Simulation summary

monoclinic Ta₃WS₇Se [Cm], N dopant on a S site (site 6 of 7), 1 of 21 replaced / r2SCAN meta-GGA / density of electronic states g(E) within roughly 0.4 eV on either side of the Fermi level 0.434 states/eV per atom
hexagonal MgIrP [P6̄2m], As dopant on a P site (next to 3 Ir and 6 Mg), doped with 5.56% arsenic / SCAN / density of electronic states g(E) within roughly 0.4 eV on either side of the Fermi level 0.214 states/eV per atom
orthorhombic V₃IrRh [Cmmm] / vdW-DF / density of electronic states g(E) within roughly 0.4 eV on either side of the Fermi level 1.045 states/eV per atom
rhombohedral Nb₂Cr₃Al [R3̄m], Cd dopant on an Al site, 1 of 4 replaced / DFT (PBEsol) / density of electronic states g(E) within roughly 0.4 eV on either side of the Fermi level 0.689 states/eV per atom
tetragonal ordered In₀.₅Ga₀.₅As₀.₅Sb₀.₅ [P4mm] / r2SCAN meta-GGA / density of electronic states g(E) within roughly 0.4 eV on either side of the Fermi level 0.342 states/eV per atom
tetragonal Bi₂O₂Te (bismuth oxytelluride) [I4/mmm], Li dopant on a Bi site, 1 of 10 replaced / r2SCAN meta-GGA / density of electronic states g(E) within roughly 0.4 eV on either side of the Fermi level 0.224 states/eV per atom
cubic Nb₆RuAu [Pm3̄], Ag dopant on an Au site, 1 of 4 replaced / HSE06 hybrid DFT / density of electronic states g(E) within roughly 0.4 eV on either side of the Fermi level 0.582 states/eV per atom
UOTe [P4/nmm], neutral Te vacancy, 24-atom cell / DFT (PBEsol) (remark: doubtful) / density of electronic states g(E) within roughly 0.4 eV on either side of the Fermi level 1.734 states/eV per atom / spin polarisation near the Fermi level 93.92 %
hexagonal Ba₂Au₂SnAs [P6̄m2], neutral missing As atom, 24 atoms per supercell / r2SCAN meta-GGA (remark: doubtful) / density of electronic states g(E) within roughly 0.4 eV on either side of the Fermi level 0.392 states/eV per atom
η2-AlCu [C2/m], Sn dopant on a Cu site (site 3 of 3), 1 of 15 replaced / HSE06 hybrid DFT / density of electronic states g(E) within roughly 0.4 eV on either side of the Fermi level 0.212 states/eV per atom
NiCu2Si [I-4m2] / r2SCAN+rVV10 / density of electronic states g(E) within roughly 0.4 eV on either side of the Fermi level 0.406 states/eV per atom
Sc2CoAl4Ge2 [I4/mmm] / r2SCAN+rVV10 / density of electronic states g(E) within roughly 0.4 eV on either side of the Fermi level 0.277 states/eV per atom
Co2AuSi4 [R-3m], As substituting for Si (10-fold site), 1 in 16 / r2SCAN meta-GGA / density of electronic states g(E) within roughly 0.4 eV on either side of the Fermi level 0.361 states/eV per atom
monoclinic Ba₃Zn₄Ga₂ [C2/m], Al dopant on a Zn site (next to 2 Ga and 1 Zn), 1 of 12 replaced / r2SCAN meta-GGA (remark: doubtful: the cells may differ in a second way, such as a distortion that only some of them made, so their differences needn't come from the stated change) / density of electronic states g(E) within roughly 0.4 eV on either side of the Fermi level 0.827 states/eV per atom
tetragonal Ba₂Mg₃AlGe₄ [P4̄m2] / sX-LDA / density of electronic states g(E) within roughly 0.4 eV on either side of the Fermi level 0.192 states/eV per atom
tetragonal Sr₂Ag₅Ga₃ [P4̄m2], neutral missing Sr atom, 30 atoms per supercell / DFT (PBEsol) / density of electronic states g(E) within roughly 0.4 eV on either side of the Fermi level 0.355 states/eV per atom